DFT results

[Ru(C5H7O2)(H2O)4]⁺ in aqueous solution, octahedral, singlet, ligand bound by 2 carbonyl O; ligand, in any protonation state: acetylacetonate
functional: ωB97M-V/SMD//B3LYP-D4 with no outer waters
remark: a structure keeps a stray imaginary mode
energy of the highest occupied molecular orbital: -7.694 eV
LUMO energy (may be a diffuse state): 0.503 eV
solvation free energy (continuum model): -301.8 kJ/mol
dipole moment μ about the centre of mass: 8.89 D

aqueous [Au(NH3)4]³⁺, square planar, singlet
functional: ωB97M-V/SMD//B3LYP-D4 with no outer waters
energy of the highest occupied molecular orbital: -13.469 eV
LUMO energy (may be a diffuse state): -1.561 eV
solvation free energy (continuum model): -1954.3 kJ/mol
dipole moment μ about the centre of mass: 0.03 D